First-principles data

We ran rev-vdW-DF2 on r2SCAN+rVV10 geometries on one HF molecule in SiOₓ (amorphous, x = 1.5, cell formula Si<sub>44</sub>O<sub>66</sub>) (at one cell's bottleneck, in a ring of 7 Si and 7 O atoms, centred 2.33 Å from the nearest atom of the undisturbed glass, closest contact H to O 1.53 Å) (remark: not checked against measurements; the glass is a bond-switching model) and found that its barrier to permeation (highest point of the easiest path through the glass, relative to the free gas) is 0.21 eV and its barrier to diffusion (highest point of the easiest path through the glass, relative to the lowest site) is 0.70 eV. When one Kr atom in a-HfAl<sub>2</sub>O<sub>5</sub> is calculated with r2SCAN+rVV10 (remark: not checked against measurements; a learned potential made the glass; in some cells one of the path's saddles is unconfirmed, so the barrier may be too low, or a lower path may be missing), the barrier to permeation (highest point of the easiest path through the glass, relative to the free gas, median over 5 cells) is 6.60 eV and the barrier to permeation with zero-point energy (highest point of the easiest path through the glass, relative to the free gas, median over 5 cells) is 6.62 eV. We ran r2SCAN+rVV10 on one triplet O2 molecule in a-TiO<sub>2</sub> (at one cell's bottleneck, in a ring of 5 Ti and 5 O atoms, centred 1.63 Å from the nearest atom of the undisturbed glass, closest contact O to O 2.26 Å) (remark: not checked against measurements; a learned potential made the glass; bonds of the glass change; the search can miss sites where the gas takes an electron or reacts) and found that its barrier to permeation (highest point of the easiest path through the glass, relative to the free gas) is 2.52 eV, its barrier to diffusion (highest point of the easiest path through the glass, relative to the lowest site) is 2.47 eV and its zero-point correction to the barrier to permeation is 0.05 eV. When one H2O molecule in amorphous GeO2 (at one cell's bottleneck, in a ring of 11 Ge and 11 O atoms, centred 2.18 Å from the nearest atom of the undisturbed glass, closest contact H to O 1.89 Å) is calculated with r2SCAN on r2SCAN+rVV10 geometries (remark: not checked against measurements; a learned potential made the glass), the barrier to permeation (highest point of the easiest path through the glass, relative to the free gas) is -0.03 eV and the barrier to diffusion (highest point of the easiest path through the glass, relative to the lowest site) is 0.72 eV. When one triplet O2 molecule in a-ZrSiO<sub>4</sub> (at one cell's bottleneck, in a ring of 3 Zr, 2 Si and 5 O atoms, centred 1.95 Å from the nearest atom of the undisturbed glass, closest contact O to O 2.35 Å) is calculated with r2SCAN+rVV10 (remark: not checked against measurements; a learned potential made the glass; bonds of the glass change; the search can miss sites where the gas takes an electron or reacts), the barrier to permeation (highest point of the easiest path through the glass, relative to the free gas) is 1.60 eV, the barrier to diffusion (highest point of the easiest path through the glass, relative to the lowest site) is 1.57 eV and the zero-point correction to the barrier to permeation is 0.06 eV. We ran r2SCAN+rVV10 on one triplet O2 molecule in a-GeS<sub>2</sub> (at one cell's bottleneck, in a ring of 9 Ge and 9 S atoms, centred 2.48 Å from the nearest atom of the undisturbed glass, closest contact O to S 3.00 Å) (remark: not checked against measurements; a learned potential made the glass; the search can miss sites where the gas takes an electron or reacts; the top is approximate, as no saddle converged) and found that its barrier to permeation (highest point of the easiest path through the glass, relative to the free gas) is 0.13 eV, its barrier to diffusion (highest point of the easiest path through the glass, relative to the lowest site) is 0.38 eV and its zero-point correction to the barrier to permeation is 0.03 eV. We ran PBE0-D3(BJ) on r2SCAN+rVV10 geometries on one N2 molecule in a-TiSi<sub>2</sub>O<sub>6</sub> (at one cell's bottleneck, in a ring of 1 Ti, 7 Si and 8 O atoms, centred 1.7 Å from the nearest atom of the undisturbed glass, closest contact N to O 2.64 Å) (remark: not checked against measurements; a learned potential made the glass) and found that its barrier to permeation (highest point of the easiest path through the glass, relative to the free gas) is 1.09 eV and its barrier to diffusion (highest point of the easiest path through the glass, relative to the lowest site) is 1.31 eV. We ran rev-vdW-DF2 on r2SCAN+rVV10 geometries on one Cl2 molecule in amorphous SiO<sub>2</sub> (OH/Si = 1/6, modeled as Si<sub>36</sub>O<sub>75</sub>H<sub>6</sub>) (bottleneck of one cell, d(center–nearest atom) = 0.73 Å in the unperturbed host, guest–host d<sub>min</sub> = 2.31 Å for Cl···H) (remark: not checked against measurements; the glass is a bond-switching model) and found that its barrier to permeation (highest point of the easiest path through the glass, relative to the free gas) is 0.92 eV and its barrier to diffusion (highest point of the easiest path through the glass, relative to the lowest site) is 1.26 eV.